According to DFT (r2SCAN), PbB2SnO6 in R-3 (+2% uniaxial strain along [0001]) has a length of lattice vector a of 4.955 Å, a cell parameter along the c axis of 17.27 Å, a ρ_calc of 6.017 g/cm³, a mean nearest-neighbor separation of 1.565 Å, a minimum distance from B to its nearest neighbors of 1.376 Å and a longest B–X distance (X = first-shell neighbor) of 1.376 Å.